We ran HSE06 on Rh on Ti's site in rutile TiO2 (P42/mnm) (charge +1, spin 1, about Cs symmetry, nucleus: Rh with 6 O at 1.82 to 1.99 Å, part of the defect and with the most spin) (remark: transition-metal guests' couplings missed their lab check; the orbital term is left out, and may be large) and found that its principal ¹⁰³Rh hyperfine value (smallest in size) is 17.0 MHz, its principal ¹⁰³Rh hyperfine value (middle in size) is 45.8 MHz, its principal ¹⁰³Rh hyperfine value (largest in size) is 50.1 MHz and its core-polarization part of the isotropic ¹⁰³Rh hyperfine coupling is 12.2 MHz.

When rhodium at the magnesium position in MgO (charge 0, spin 1/2, about D4h symmetry, nucleus: Rh with 6 O at 2.12 to 2.28 Å, part of the defect and with the most spin) is calculated with HSE06 (remark: transition-metal guests' couplings missed their lab check; the orbital term is left out, and may be large), the principal ¹⁰³Rh hyperfine value (smallest in size) is -4.21 MHz, the principal ¹⁰³Rh hyperfine value (middle in size) is 74.3 MHz, the principal ¹⁰³Rh hyperfine value (largest in size) is 74.3 MHz and the core-polarization part of the isotropic ¹⁰³Rh hyperfine coupling is 16.0 MHz.